Q: What does r2SCAN+rVV10 give for FeGe<sub>5</sub>N<sub>6</sub>O<sub>3</sub> [#1] (dopants on mutually distant sites)?
A: The total magnetic moment per cell is 8 μ_B and the maximum site-projected spin moment is 3.372 μ_B.

Task: estimate the PBEsol result for the (10-10) surface of ScZrIn [P63/mmc] (4.3 Å film).
Answer: E<sub>vac</sub> − E<sub>F</sub> 3.48 eV

Q: What does r²SCAN give for a H<sub>i</sub> (q = 0) center in Sn<sub>4</sub>AgMg<sub>5</sub> [#123] (supercell of 40 atoms)?
A: The DOS near E<sub>F</sub> (about ±0.4 eV) is 0.382 states/eV per atom.

Q: What does HSE06 give for a neutral La vacancy in BaLaNO [Pca21] (32-atom cell, from the pure elements)?
A: The formation energy is 8.33 eV.

Task: estimate the r²SCAN result for the (101) surface of TaNb4Ga3 [I4/mcm] (11.3 Å film).
Answer: mean nearest-neighbour (NN) spacing 2.665 Å, slab thickness between the outermost nuclei 9.951 Å and shortest nearest-neighbor distance 2.567 Å

Task: estimate the GAM result for MoW<sub>2</sub>Te<sub>6</sub> [#156].
Answer: calculated widest DOS gap near the Fermi level E<sub>F</sub> 0.845 eV and calculated energy separation between the highest filled and lowest empty states 0.845 eV

Task: estimate the r²SCAN result for Sn<sub>2</sub>Ga<sub>6</sub>Cu<sub>3</sub>Ca<sub>3</sub>Si [#5].
Answer: mean bond length at the Si site for 5-fold coordination 2.461 Å and mean bond length at the Sn site for 5-fold coordination 2.676 Å

Q: What does r2SCAN+rVV10 give for Co<sub>2</sub>IrW(0 1 0) [#63] (8.9 Å thick layer)?
A: The E<sub>vac</sub> − E<sub>F</sub> is 5.05 eV.

Q: What does DD-r2SCANH give for P substituting for O in RaPdO2 [Cmcm] (1 in 16)?
A: The calculated widest DOS gap near the Fermi level E<sub>F</sub> is 1.849 eV, the calculated energy separation between the highest filled and lowest empty states is 1.849 eV, the total magnetic moment per cell is 1 μ_B and the maximum site-projected spin moment is 0.411 μ_B.

Task: estimate the SOGGA result for Ba3Zn4Ge2 [C2/m].
Answer: calculated electronic band gap 0.00 eV

Task: estimate the HSE06+D3(BJ) result for Bi substituting for Se in cinnabar-type HgSe [P3221] (1 in 12) (remark: doubtful: it includes the strain energy of another functional's geometry).
Answer: substitution energy E<sub>sub</sub> 1.53 eV

Task: estimate the optPBE-vdW result for AlMnSi(1 1 0) [#107] (10.6 Å thick layer).
Answer: magnetization M 0.26 μB/atom

Task: estimate the MS0 result for CoIrMo<sub>2</sub>(1 1 0) [#123] (7.6 Å thick layer) (remark: doubtful: it includes the strain energy of another functional's geometry).
Answer: surface energy 3.37 J m-2

Task: estimate the HSE06 result for the (010) surface of ZrVS4 [Pc] (6.0 Å film) (remark: doubtful: it includes the strain energy of another functional's geometry).
Answer: surface energy 0.24 J m-2

Task: estimate the PBEsol result for Sn<sub>2</sub>RhLa<sub>6</sub>(10-10) [#189] (22.0 Å thick layer).
Answer: calculated electronic band gap 0.00 eV

Task: estimate the HSE06 result for a Hf<sub>Bi</sub> center in a sheet of Bi<sub>2</sub>NiF<sub>8</sub> (1 of 6 replaced) (remark: not the ground state).
Answer: VBM depth below vacuum 5.14 eV

Task: estimate the PBEsol+DMFT result for a Te<sub>Se</sub> center in VW<sub>3</sub>S<sub>7</sub>Se [#156] (1 of 4 replaced).
Answer: max. long-lived d moment (PM state) 0.508 μ_B and largest equal-time local magnetic moment of any d shell 1.836 μ_B

Q: What does PBEsol give for InTl<sub>3</sub>Cu<sub>4</sub>Te<sub>8</sub> [#5]?
A: The mean bond length at the In site for 4-fold coordination is 2.828 Å and the mean bond length at the Tl site for 4-fold coordination is 2.893 Å.

Q: What does PBEsol+D3 give for Zn<sub>5</sub>S<sub>4</sub>Te(1 0 0) [#82] (8.7 Å thick layer)?
A: The calculated electronic band gap is 1.72 eV.

Task: estimate the r²SCAN result for Fe substituting for Co (4-fold site) in Hf2Co12Si7 [P-6] (1 in 24).
Answer: unit-cell parameter a 8.928 Å, c 3.590 Å, average nearest-neighbor distance at the 4-coordinate dopant site 2.346 Å and change in cell volume per atom 1.487 %

Q: What does PET-MAD-S 1.6 (machine-learned potential) give for a S<sub>Cl</sub> center in Ba<sub>3</sub>SiCl<sub>2</sub> [#71] (1 of 10 replaced)?
A: The substitution energy E<sub>sub</sub> is 0.03 eV.

Task: estimate the r2SCAN+D3(BJ) result for a V<sub>Ba</sub> (q = 0) center (site 3 of 3) in Bi<sub>2</sub>Ba<sub>4</sub>O [#11] (supercell of 28 atoms) (remark: doubtful: the moment doesn't fit the electron count, so bands are partly filled on this k-mesh).
Answer: total magnetic moment per cell 1.006 μ_B and maximum site-projected spin moment 0.287 μ_B

Q: What does rVV10 give for Ta2AlC MAX phase [P63/mmc]?
A: The DOS near E<sub>F</sub> (about ±0.4 eV) is 0.314 states/eV per atom.

Task: estimate the GW (G0W0 from HSE06) result for Al<sub>2</sub>Mn<sub>2</sub>Y<sub>6</sub>PS<sub>13</sub> [#1] (remark: not the ground state; doubtful).
Answer: calculated widest DOS gap near the Fermi level E<sub>F</sub> 1.421 eV and calculated energy separation between the highest filled and lowest empty states 1.232 eV